amorphous InGaZnO4 of low density (4.75 g/cm³), In atom (bonded to 6 O at 2.08 to 2.39 Å), defect-free, quenched sample 2 / LAK on r²SCAN geometries (remark: such values missed their lab check, which had only other elements; a learned potential made the glass; the sign means little, as η is near 1) / indium-115 quadrupolar coupling C_Q 294 MHz